formula; symmetry; system; method; theoretical largest eigenvalue gap in the neighborhood of the Fermi level [eV]; theoretical HOMO-LUMO gap [eV]
Cu3Na2KP2; R-3m; Pd replacing Cu, 1 in 12; optPBE-vdW; 0.491; 0.000